Simulation summary

[PET-OMat-S+D3(BJ) (machine-learned potential)] Zr2HfS4Se2 in Cm: arithmetic mean of the Voigt and Reuss shear moduli = 26.41 GPa, Young's modulus (Voigt–Reuss–Hill average) = 64.12 GPa, highest Gamma-point phonon wavenumber of the calculated cell = 323.4 cm-1, E_mix (ref. Hf3S4Se2 and Zr3S4Se2, both C2/m) = -0.779 meV per atom
[PBE] AlGaInBSb4 in Cm: cell volume per atom = 28.4 Å³ per atom